First-principles data

NiAl (nickel monoaluminide) (space group Pm-3m), B interstitial (B_{i}) | RPBE (remark: not checked against measurements) | E_f − E_f,min for B sites, Ni-rich limit bounded by zero native defect formation energy 1.53 eV | E_f − E_f,min for B sites, Al-rich limit bounded by zero native defect formation energy 0.93 eV | defect formation energy relative to the lowest-energy B site, with chemical potentials halfway between their extremes 1.08 eV